Simulation summary

[PBE+D3] GeSi2N4 (P21/m), (010) surface, 7.4 Å film: electron affinity = 4.81 eV
[r2SCAN meta-GGA] InTe, sheet: electron affinity = 3.78 eV
[rSCAN] Na2Te (Fm-3m), (110) surface, 10.2 Å film: electron affinity = 2.37 eV
[DFT (PBEsol)] cotunnite-type lead difluoride (001), t_film = 7.6 Å: electron affinity = 2.10 eV
[HSE06@PBE] wurtzite SiGe (P63mc), (10-10) surface, 6.8 Å film, hydrogen-capped: electron affinity = 3.17 eV
[HSE06 hybrid DFT] tungsten disulphide, 2D form: electron affinity = 3.80 eV
[DFT (PBE)] orthorhombic In₅P₂As₂Sb (100) (#44), t_film = 8.7 Å: electron affinity = 4.02 eV
[PBE+D3(BJ)] trigonal ZrSSe (#156), 2D form, 3-layer: electron affinity = 5.25 eV
[HSE06@PBE] β-GaSe (P63/mmc), sheet, 4 layers: electron affinity = 3.74 eV; vs experiment: GaSe (phase not stated): electron affinity = 3.35 eV
[r2SCAN meta-GGA] TiPt₂S₂Se₄, 2D form (remark: doubtful): electron affinity = 4.96 eV
[DFT (PBE)] trigonal platinum(IV) sulfide (#164), 2D form, 1L: electron affinity = 4.54 eV
[DFT (PBEsol)] CsBrF6 (R-3), (11-20) surface, 8.0 Å film: electron affinity = 4.45 eV